Sc$_3$Bi$_2$Ca$_3$S$_4$ [P$\bar{3}$m1] by DFT (r2SCAN) => ΔH$_f$ -1.81 eV/atom
CuLaSb$_2$(102) slab [P4/nmm] by r²SCAN+rVV10 => WF 3.86 eV
BiY$_4$S$_2$(130) slab [Cmcm] by r²SCAN+rVV10 => WF 3.13 eV
Ta$_4$TiAlLa$_4$CsO$_{20}$ [P$\bar{1}$] by DFT (r2SCAN) => crystal density 6.35 g/cm3, energy relative to competing phases 55 meV atom⁻¹, cohesion energy 7.02 eV/atom
pyrite-type palladium diarsenide by r²SCAN+rVV10 => ΔH$_f$ -0.36 eV/atom
Ir$_3$Ni$_2$Ge$_3$ [Pbam] by DFT-PBEsol => atomic volume 13.6 Å3/atom
Au$_2$CaKAs$_2$ [P$\bar{3}$m1] by DFT (r2SCAN) => compression modulus 50 GPa
Bi$_8$Rh$_5$ [P$\bar{1}$] by DFT (r2SCAN) => crystal density 11.50 g/cm3, energy relative to competing phases 30 meV atom⁻¹, cohesion energy 3.68 eV/atom, density of states at the Fermi level 0.46 per eV per atom
HfAg$_2$Rb$_2$Te$_4$ [P4$_2$/mcm] by DFT (r2SCAN) => crystal density 5.57 g/cm3, energy relative to competing phases -18 meV atom⁻¹, cohesion energy 3.41 eV/atom
Pt$_6$Ir$_2$WNb$_3$(100) slab [Amm2] by DFT (r2SCAN) => γ$_{surf}$ 2.31 J m⁻²
Rb2VSe3 [Fmmm], (001) surface by r²SCAN+rVV10 (remark: perhaps lowered by a distortion) => γ$_{surf}$ 0.21 J m⁻²
AuCu$_3$O$_4$(10$\bar{1}$0) slab [P$\bar{6}$m2] by DFT (r2SCAN) => γ$_{surf}$ 0.73 J m⁻²
Rb2Hf2O5 [C2/m] by hybrid DFT (HSE06) => calculated lowest direct bandgap 5.14 eV, calculated band gap with SOC 5.13 eV
Pt$_2$Rh$_3$Ni(102) slab [P4/mmm] by DFT (r2SCAN) => WF 4.98 eV
In$_3$MgSiAs$_4$P [C222], point defect V$_{Mg}^{×}$ by DFT (r2SCAN) => vacancy-induced change in total magnetic moment 0.00 Bohr magnetons
La6FeTe8 [I-4] by r²SCAN+rVV10 => crystal density 6.95 g/cm3, cohesion energy 5.01 eV/atom